Simulation summary

HfSiO4 (I41/amd), vacancy of Hf, charge +2, spin 1, about C2 symmetry, nucleus: Hf with 8 O at 2.11 to 2.29 Å, 4.23 Å from the atom with the most spin, mean of 2 alike by r²SCAN on HSE06 geometries (remark: the state is in doubt) -> Voronoi atomic spin population ρ 0.000 electrons
bare Ge(100) in the p(2×2) buckled-dimer reconstruction, Cl atom (bonded to Ge of the surface) of reacted HCl (split into Cl (on Ge) and H (on Ge)), surface coverage 0.78 nm⁻² by PBEsol ΔSCF on r²SCAN+rVV10 geometries (remark: not checked against measurements; other products may be lower) -> Cl 2p3/2 binding energy shift relative to Cl bonded to H in gas-phase HCl -4.31 eV
dehydrated amorphous SiO2 with strained, exposed Si sites and 1.4 free OH/nm², surface Si atom (bonded to 4 O, and to O of the adsorbate; 1.4 Å below the adsorbate-free surface's top heavy atom) beside intact adsorbed RuO4, surface coverage 0.69 nm⁻² by r²SCAN+rVV10 (remark: one small patch, and a learned potential made the glass; the surface is metastable, as it has a lower form) -> minimum Si–O bond length 1.66 Å, longest Si–O bond length 1.94 Å, interatomic distance of the Si-O bond (substrate to adsorbate) 1.75 Å
polar orthorhombic (Pca21) HfO2 with Ce on 18.8% of the cation sites, stress-free, one quasi-random Hf26Ce6O64 cell by r²SCAN+rVV10 -> effective coordination number of cerium 6.8, average bond distance of Ce to its bonded neighbors 2.270 Å, effective coordination number of hafnium 6.7, average bond distance of Hf to its bonded neighbors 2.138 Å, effective coordination number of oxygen 3.4, average bond distance of O to its bonded neighbors 2.155 Å
borophosphosilicate glass with three B and two P to 14 Si (modelled as Si28B6P4O75), one HCl molecule, at one cell's bottleneck, in a ring of 8 Si, 2 B, 1 P and 11 O atoms, centred 1.31 Å from the nearest atom of the undisturbed glass, closest contact H to O 2.19 Å by transition-state theory on r²SCAN+rVV10 (remark: not checked against measurements; the glass is a bond-switching model; may hold only below about 10^4 Pa; for the intact gas, which may also react with the glass; uncertain by an order of magnitude or more; a real film may be far more permeable) -> base-10 logarithm of the gas permeability of that cell in mol/(m·s·Pa) at 25 °C in the dilute limit -37.0
a-InGaZnO4 cooled at a rate of 270 × 10¹² K/s, O atom (bonded to 3 Ga at 1.82 to 1.99 Å), defect-free, melt-quenched sample 6 by r2SCAN (remark: such values missed their lab check; a learned potential made the glass) -> electric quadrupole coupling constant C_Q of the O-17 nucleus 5.75 MHz, electric field gradient asymmetry parameter 0.62
H at the Rh(111)/TaN(0001) coincidence interface with Ta-terminated WC-type TaN, interfacial solute density of one atom per 1.00 nm², 16:13 surface cells in coincidence at 13.9°, TaN side strained by 1.5% and 1.5% by r2SCAN (remark: not checked against measurements; an idealized interface, with no sites tried inside the TaN; the host has moments that may be an artifact; the conductor would break within itself first) -> free-surface segregation energy from an interstitial site in bulk Rh (negative if bound), solute on the Rh fracture surface -0.88 eV
step HF* + O* → OH* + F* on the (211) facet of Ir by harmonic transition-state theory on rev-vdW-DF2 (remark: this method missed its lab check on barriers) -> common logarithm of the rate constant of the forward reaction in s⁻¹ per site, at 200 °C and unit coverages 11.1, common logarithm of the rate constant of the forward reaction in s⁻¹ per site, at 300 °C and unit coverages 11.1, common logarithm of the rate constant of the forward reaction in s⁻¹ per site, at 400 °C and unit coverages 11.0, log10 of the site-normalized backward rate constant in s⁻¹ at unit coverages, 300 °C 7.8
single V atom on free-standing ML 1H-MoS2 with a pair of nearest-neighbour vacant S columns by RPBE on r²SCAN+rVV10 geometries (remark: the same calculation in r2SCAN+rVV10 missed its lab check) -> adsorption energy at the most stable site, relative to the isolated atom (positive = bound) 4.36 eV, transition-state energy for penetration relative to the free atom -2.41 eV, most favorable site energy, adatom on the perfect sheet as reference -2.35 eV, saddle-point energy for permeation through the sheet, relative to an adatom on the pristine sheet -0.39 eV
gaseous CF2I⁺, singlet, cation of: difluoroiodomethyl radical by ωB97X-D3(BJ) -> centre-to-ligand C–F distance 1.257 Å, distance between C and I 1.990 Å, θ_F-C-F 114 deg, θ(F–C–I) 123 deg
gas-phase reaction IrH(PF3)3⁻ → Ir(PF3)3 + H⁻ by ωB97M-V//ωB97X-D3(BJ) (remark: not checked against measurements) -> dissociation energy D_0 4.92 eV
a-HfO2 (6.7 OH/nm²), reaction [C4H9S]* + HfCl4 → Cl* + [C4H9S]HfCl3 at a full inhibitor layer of butanethiol (bound by BuSH + OH* → C4H9S* + H2O; 3.3 per nm²), less one molecule per cell,, slab cell with a surface area of 1.19 nm² by HSE06-D3(BJ)//r²SCAN+rVV10 (remark: not checked against measurements; one patch of a glass that a learned potential made; the separated products may be too high) -> E(separated products) − E(separated reactants) 0.71 eV
a Si dangling bond (backed by three C) near the interface of Al2O3 on 4H-SiC(0001), 0.8 Å into the 4H-SiC from interface 1, the Si face, (0001), of 4H-SiC against Al2O3, total charge 0, reaction: Si• + H2O → Si-OH + H by RPBE (remark: one path at one site in one model; an end point may not be fully relaxed; the path dips below its end; not checked against measurements) -> energy of reaction (final minus initial state) -0.24 eV
Si (Fd-3m, no. 227), Te_Si at the 30° Shockley partial, Burgers vector 1/6⟨112⟩, line along ⟨110⟩, glide plane (111), core structure: glide set, with its core atoms paired along the line, one defect per 15.4 Å of line by r2SCAN (remark: this method missed its lab check) -> binding energy to the dislocation (positive = attractive) at a Fermi level 0.14 eV above the VBM 0.31 eV, binding energy to the dislocation (positive = attractive) at a Fermi level 0.73 eV above the VBM 0.86 eV
tetragonal PbTiO3, Si_Pb center by G0W0 from r²SCAN + r²SCAN relaxation energies (remark: a lower state may be missing; the host's gap is unsure; not converged with the cell's size; not checked against measurements) -> trap level Et − Ev (+/0) 3.05 eV
post-reaction complex of the silylation MoF5 + SiH4 → Mo(SiH3)F4 + HF in the gas phase, S = 1/2 by ωB97X-D3(BJ) -> r_Mo–F (bond cleaved in the reaction) 2.77 Å, Mayer bond order (MBO) of the Mo–F bond cleaved during the reaction 0.15, r_H–Si (bond cleaved in the reaction) 4.82 Å, Mayer bond order (MBO) of the H–Si bond cleaved during the reaction 0.00, distance between the Mo and Si atoms that become bonded in the reaction 2.51 Å, Mo-Si Mayer bond order (bond formed by the reaction) 1.00